Calculated properties

| compound | case | method | remark | result |
|---|---|---|---|---|
| AlH2(hfac)* → AlH2* + hfac* on the Cu(111) surface | hfac: hexafluoroacetylacetonate | RPBE//rev-vdW-DF2 | this method puts whole depositions too far uphill; a bond is so stretched that an adsorbate may be little more than its pieces | energy of reaction with all species adsorbed separately 2.12 eV |
| the reaction CH3CHCH2* → CH3CHCH* + H* on Al/Ru-terminated RuAl(110) | - | RPBE//rev-vdW-DF2 | not checked against measurements | energy of reaction with all species adsorbed separately -0.19 eV |
| AlI3(ads) → AlI2(ads) + I(ads) on Al-terminated NiAl(100) | - | optB88-vdW//rev-vdW-DF2 | this method puts whole depositions too far uphill; an adsorbate has partly split | energy of reaction with all species adsorbed separately -0.29 eV |
| reaction ZrBr2* + H* -> ZrBr* + HBr* on silicon-terminated ZrSi2(021) (axis order c < a < b) | - | r2SCAN+rVV10//rev-vdW-DF2 | this method puts whole depositions too far uphill | energy of reaction with all species adsorbed separately 2.25 eV |
| dissociation of adsorbed SiH4 into adsorbed SiH3 and H on CO-precovered Ni/Si-terminated NiSi(111) (8.6 CO/nm²) | 1.16 nm² of surface per periodic cell | rev-vdW-DF2 | not checked against measurements; the surface itself rearranges; the layer rearranges into a higher form than its reference, and a lower one may exist | energy of reaction with all species adsorbed separately -0.52 eV |
| α-cristobalite SiO2(101) with 4.9 single silanols per nm² | reaction O-Zr(NMe2)3* + O3 → O-Zr(NMe2)2(NMeCH2-OOOH)* (oxidant's insertion; following O-H* + Zr(NMe2)4 → O-Zr(NMe2)3* + HNMe2; the grafted Zr is bonded to one O and one OH of the surface), 1.63 nm² cell | HSE06-D3(BJ)//r2SCAN+rVV10 | not checked against measurements; other bonds change too; the starting surface has a lower form | ΔE_rxn from the separated reactants to the product -2.56 eV |
| the reaction CH3CH2I* → C2H5* + I* on Mo(110) precovered with 8.9 Cl per nm² | 1.12 nm² cell | optB88-vdW//rev-vdW-DF2 | not checked against measurements; the layer rearranges into a higher form than its reference, and a lower one may exist | energy of reaction with all species adsorbed separately 0.70 eV |
| elementary step N2O* ⟶ N2* + O* on a Ru(0001) surface precovered with 1,5-cyclooctadiene at 1.3 nm⁻² | 1.59 nm² cell, cod: 1,5-cyclooctadiene | optB88-vdW//rev-vdW-DF2 | not checked against measurements | energy of reaction with all species adsorbed separately -2.81 eV |